{"formula": "ZnGdGe", "sg": "P63/mmc, #194", "xc": "r²SCAN", "K0 [GPa]": 83}
{"formula": "Sn2ZrBa3O9", "sg": "P-3m1, #164", "xc": "r²SCAN", "K0 [GPa]": 161}
{"formula": "Ba2CoMnAl2F14", "sg": "C2/c", "xc": "r2SCAN+U", "K0 [GPa]": 77}
{"formula": "Mg4Pt15Zn", "sg": "P4/mmm", "xc": "r²SCAN", "K0 [GPa]": 211}
{"formula": "CrGeNbO6", "sg": "P42nm, #102", "xc": "r2SCAN+U", "K0 [GPa]": 233}
{"formula": "C12H12Br2N2Zn", "sg": "P-1, #2", "xc": "r2SCAN+rVV10", "K0 [GPa]": 15}
{"formula": "AuCoCaP", "sg": "P4/nmm, #129", "xc": "r²SCAN", "K0 [GPa]": 86}
{"formula": "zinc hydrogen sulfate", "sg": "P21/c, #14", "xc": "r²SCAN", "K0 [GPa]": 40}
{"formula": "Sc12Fe6Sn", "sg": "Im-3", "xc": "r²SCAN", "K0 [GPa]": 70}
{"formula": "RhY4Te2Se", "sg": "P2/m, #10", "xc": "r2SCAN+rVV10", "K0 [GPa]": 68}
{"formula": "double perovskite RuCoLa2O6", "xc": "r2SCAN+U", "K0 [GPa]": 166}
{"formula": "VSrO3", "sg": "I4/mcm, #140", "xc": "r2SCAN+U", "K0 [GPa]": 176}